Calculations on TaNbC (P3m1) with DFT-r2SCAN yield a r2SCAN logarithmically averaged phonon energy ħω_log of 21.8 meV and a r2SCAN-calculated λ × mean-squared phonon energy of 258 meV².